[r2SCAN] TlFeHfS₃ in Cmcm: formation energy per atom = -1.10 eV per atom
[r2SCAN] VNi3Rh in Cm: formation energy per atom = -0.17 eV per atom
[r2SCAN+U] BaSnVF₆ in P1: formation energy per atom = -3.16 eV per atom
[r2SCAN+rVV10] Y₂Ag₃ScTe₆ in C2/m: formation energy per atom = -0.97 eV per atom
[r2SCAN+U+rVV10] Ni3Ge2O5(OH)4 in P31m: formation energy per atom = -1.44 eV per atom
[r2SCAN] K₂Pt(CO₃)₂ in C2/m: formation energy per atom = -1.52 eV per atom
[r2SCAN] Nb3Ni3Rh2 in Pmmm: formation energy per atom = -0.29 eV per atom
[r2SCAN] LaZnSn₂ in P4/nmm: formation energy per atom = -0.55 eV per atom
[r2SCAN] Zr₃CoGe₃ in C2/m: formation energy per atom = -0.78 eV per atom
[r2SCAN] ordered Sr₀.₇₅Ca₀.₂₅TiO₃ in C2: formation energy per atom = -3.44 eV per atom
[r2SCAN] TiPd₂Cu in P4/mmm: formation energy per atom = -0.47 eV per atom
[r2SCAN+rVV10] CsLi2BaBr5 in P4/mmm: formation energy per atom = -2.08 eV per atom
[r2SCAN+rVV10] RbBi₂CuBr₈ in P1̄: formation energy per atom = -0.88 eV per atom
[r2SCAN] Bi4V2O11 in P2/c: formation energy per atom = -1.86 eV per atom
[r2SCAN+rVV10] SeIBr in Cm: formation energy per atom = -0.04 eV per atom
[r2SCAN] La₃MgZn₈ in R3m: formation energy per atom = -0.29 eV per atom
[r2SCAN] LaOSe in Cmce: formation energy per atom = -2.84 eV per atom
[r2SCAN] TaRhSi in Pnma: formation energy per atom = -0.89 eV per atom
[r2SCAN] BaAg₂Al₅ in Immm: formation energy per atom = -0.20 eV per atom
[r2SCAN] WCrAsO in P4/nmm: formation energy per atom = -0.85 eV per atom
[r2SCAN+rVV10] Y₆Sb₅Te in C2/m: formation energy per atom = -1.47 eV per atom
[r2SCAN+rVV10] Ra₂CdSb₂ in Ibam: formation energy per atom = -0.97 eV per atom
[r2SCAN] TlPbInF6 in Imma: formation energy per atom = -2.49 eV per atom
[r2SCAN+rVV10] SrCuAgSb₂ in I4̄m2: formation energy per atom = -0.42 eV per atom
[r2SCAN] PbCePa2O8 in I-4m2: formation energy per atom = -3.39 eV per atom
[r2SCAN+rVV10] C₇H₉ClO₃ in P2₁: formation energy per atom = -0.37 eV per atom
[r2SCAN] NbV₂In in P4/mmm: formation energy per atom = -0.10 eV per atom
[r2SCAN] Y₃Ga₂Sn₃ in Cmcm: formation energy per atom = -0.70 eV per atom
[r2SCAN] MnZn₆ in Fm3̄m: formation energy per atom = -0.04 eV per atom
[r2SCAN] TbOs₂Si₂ in I4/mmm: formation energy per atom = -0.80 eV per atom
[r2SCAN+rVV10] Ba₈Bi₅Se in I4̄: formation energy per atom = -1.35 eV per atom
[r2SCAN] ZrPd₉Cu₂ in P4/mmm: formation energy per atom = -0.32 eV per atom